Q: What does r²SCAN+rVV10 give for AcBiSc14Te14 [Cmcm]?
A: The formation energy is -1.31 eV per atom.

Task: estimate the r²SCAN+rVV10 result for Hf4ZnPb2 [I4/mmm].
Answer: formation energy -0.09 eV per atom

Q: What does DFT-r2SCAN give for GaZr2NS2 [P-3m1]?
A: The formation energy is -1.41 eV per atom.

Q: What does HSE06+D3 give for BaSnS2 [P21/c]?
A: The formation energy is -1.45 eV per atom.